Computed values

r2SCAN+D4 predicts that orthorhombic Zn2MoO4 (space group Imm2, orthorhombic) has a net moment of 0.00 μB/atom.
r²SCAN gives cubic VFe2Ru (space group F-43m, cubic) a net moment of 1.22 μB/atom.
PBE predicts that YNi4As2 (space group P42/mnm) has a net moment of 0.00 μB/atom.
r2SCANh gives CsInSe2 (space group I4/mcm) a net moment of 0.00 μB/atom.
r²SCAN predicts that tetragonal RbCoS2 (space group I-4m2, tetragonal) has a net moment of 0.00 μB/atom.
r²SCAN predicts that orthorhombic CeGdPt (space group Pnma, orthorhombic) has a net moment of 0.00 μB/atom.
HSE06 gives Sc2Ti2O7 (space group C2/m) a net moment of 0.00 μB/atom.
r²SCAN gives Lu2AsO2 (space group Ibam) a net moment of 0.00 μB/atom.